DFT results

Task: estimate the r2SCAN result for a vanadium substitutional on germanium in quartz-type germania.
Answer: Bader charge of the V atom (defect charge +1) 2.34 e, Bader charge of the V atom (defect charge 0) 2.17 e and Bader charge of the V atom (defect charge -1) 1.93 e